free-standing Hf0.5Zr0.5O2 slab (parent phase: polar orthorhombic Pca21, orientation: (011), cation layers: 8), polar along c, Hf and Zr alternating plane by plane, strained biaxially to -3%, 1 OH⁻ at the positive end and 1 H⁺ at the negative end of the polarization, per 35 Å² cell by r2SCAN+rVV10 (remark: not checked against measurements; the bare film is only metastable; it may have no barrier to the lower form; sensitive to the arrangement of H; only metastable) -> shift in bulk-based ionization potential from the bare-slab value (averaged over both surfaces) -0.45 eV